Computed values

With r2SCAN meta-GGA, we obtain for an O atom (bonded to 1 Ga and 2 Zn; 1.89 Å from the defect) at an O vacancy (charge +2; the missing O was bonded to 2 Ga and 1 Zn; nearest metals Ga at 1.9 Å, Zn at 1.9 Å, Ga at 2.0 Å, Zn at 3.2 Å and Zn at 3.3 Å) in amorphous InGaZnO4 (cooled at 3 K/ps) (remark: not checked against measurements; a learned potential made the glass; without the cell's charged background, about 0.2 eV higher per unit of positive charge; with the core hole its sign may differ) an O 1s binding energy shift without final-state effects, relative to the O average in the defect-free film of -0.20 eV and an initial-state ΔBE(O 1s) vs. the same atom without the defect of 0.07 eV.